Computed values

PBEsol on HSE06 geometries predicts that an aluminum–oxygen divacancy ($\mathrm{V_{Al}}$–$\mathrm{V_{O}}$) in θ-aluminum(III) oxide (charge +1, spin 1, on the Al site with 4 O at a mean 1.77 Å and the O site with 3 Al at a mean 1.83 Å, about C1 symmetry, nucleus: Al with 6 O at 1.82 to 1.95 Å, part of the defect, 3.57 Å from the atom with the most spin) (remark: the isotropic part lacks core polarization) has an isotropic hyperfine parameter a for ²⁷Al of -9.80 MHz and an axial part b of the aluminum-27 hyperfine interaction (A∥ = A$_{iso}$ + 2b) of 0.23 MHz.